When Sr₂Sc₂O₅ [P4/mmm] (uniaxial strain ∥ [100]: -1%) is calculated with vdW-DF2, the energy relative to the unstrained cell is 0.037 meV/atom and the uniaxial stress, positive in tension is -0.041 GPa.
We ran PET-MAD-S 1.6+D3(BJ) (machine-learned potential) on t-Se (strained +1.5% in shear between [0001] and [11̄00]) and found that its energy relative to the unstrained cell is 0.296 meV/atom and its shear stress is 0.235 GPa.
When CoCl3 [C2/m] is calculated with r2SCAN+rVV10, the density is 3.463 g/cm³, the mean distance to the nearest neighbour is 2.236 Å, the lattice constant a is 5.714 Å, the lattice constant b is 9.894 Å, the lattice constant c is 5.891 Å and the β of the conventional cell is 107.8 °.
We ran rev-vdW-DF2 on Sc3Pd2In4 [P-6] and found that its density of states within about 0.2 eV of the Fermi level is 0.389 states/eV per atom.
When C28H24N2O4S4 [P-1] is calculated with r2SCAN+D3(BJ), the longest distance from H to its first shell of neighbours is 1.095 Å.
We ran PET-OMAD-S (machine-learned potential) on Ti₂VPtN [P4/mmm] (-1% isotropic strain within the (110) plane) and found that its volume is 12.6 Å³/atom.
We ran DFT-PBEsol on VCr₂CoRh₄ [I4/mmm] (under an applied pressure of 3 GPa) (remark: doubtful) and found that its volume is 12.4 Å³/atom.
We ran DFT-r2SCAN on InB₃NP₃ [Pm] (under an applied pressure of 6 GPa) and found that its calculated band gap is 0.00 eV.